NaCsO2Cl (space group Cm) by SevenNet-0 (machine-learned potential) (remark: doubtful: it relaxed to a cell whose proportions differ from the given one's by over 8%) => lowest zone-centre optic mode frequency (negative when imaginary) 65.79 cm-1
ZnCd4S4Te (space group I-4m2) by HSE06 => theoretical minimum vertical band gap 1.424 eV
PtVTi2 (space group P4/mmm) by OFR2 => mean atomic volume 15.0 A^3/atom
Rh4Sb3AsSe4 (space group R3) by optB86b-vdW (remark: doubtful: it includes the strain energy of another functional's geometry) => enthalpy of formation -0.54 eV per atom
Ba3La (space group P-6m2), on the lattice of Ba3Sr by SevenNet-0 (machine-learned potential) => lowest zone-centre optic mode frequency (negative when imaginary) 19.04 cm-1
Co2MnVTa2 (space group C2/m) by TASK (remark: doubtful) => near-Fermi-level density of states (DOS, window half-width ≈ 0.2 eV) 0.951 states/eV per atom, spin polarisation in the vicinity of the Fermi level -19.41 %, highest spin magnetic moment among all atomic sites 2.952 μB
CdSrK2Cl6 (space group Fm-3m) by MACE-MPA-0 (machine-learned potential) => mean atomic volume 32.6 A^3/atom
Zr3InB4 (space group Pmmm) by PBEsol => incompressibility 162 GPa
GeSiS2Se2 (space group C2) by r²SCAN => enthalpy of formation -0.50 eV per atom
Hf2CSb (space group P63/mmc) by PBEsol => ρ(300 K) 18.9 uOhm cm
AlMoNb2 (space group P42/mmc) by HSEsol => near-Fermi-level density of states (DOS, window half-width ≈ 0.2 eV) 0.632 states/eV per atom
Sn3Te2I2 (space group C2/m) by HSE06 => max. Γ phonon freq. (computed cell) 140.2 cm-1
ZnCu2Sc3 (space group P4/mmm), +1% strain applied along the [110] axis by rMS-RPBEl => near-Fermi-level density of states (DOS, window half-width ≈ 0.2 eV) 0.662 states/eV per atom, strain energy per atom 0.436 meV/atom, uniaxial stress σ (positive in tension) 1.091 GPa
Al3GaN4 (space group R3m) by r²SCAN => lowest zone-centre optic mode frequency (negative when imaginary) 130.8 cm-1, orientation-averaged phonon thermal conductivity at 300 K 133.2 W/m-K, 300 K lattice thermal conductivity (LTC) transverse to the c axis 169.3 W/m-K, average lattice thermal conductivity of the isotopically pure crystal at 300 K 139.4 W/m-K
Ca2CdNSb (space group P4/mmm) by HSE12 => incompressibility 68 GPa
In3AlP3Sb (space group R3m) by PBEsol => elastic Debye temperature θ_D 285.7 K